DFT results

formula; functional; shortest bond from adsorbate I to surface Si [Å]; I-I bond length within the adsorbate [Å]
I2* on Si-terminated t-MoSi2(112); rev-vdW-DF2; 2.58; 2.98